Computed values

1. Cu2Sb-type AlGeMn [P4/nmm], neutral antisite Al on the Mn sublattice (Al(Mn)), 24-atom supercell: GGA-PBEsol density of states within about 0.4 eV of the Fermi level 0.530 states/eV per atom, spin polarisation near the Fermi level -33.59 %, net spin moment of the cell 11.35 μB, largest spin moment on one atom 1.974 μB
2. GeTiY [P4/nmm], neutral Y self-interstitial (Y(i)), 24-atom supercell: GGA-PBEsol density of states within about 0.4 eV of the Fermi level 0.908 states/eV per atom
3. AsNb3P3Ta [Pmm2], S substituting for P (S(P)) (next to 6 Nb), doped with 8.33% sulfur: r²SCAN (remark: doubtful: the average over energy may be far from the value at the Fermi level itself, and can even change the other way) density of states within about 0.4 eV of the Fermi level 0.228 states/eV per atom
4. PdSb2 [Pa-3]: GGA-PBEsol density of states within about 0.4 eV of the Fermi level 0.339 states/eV per atom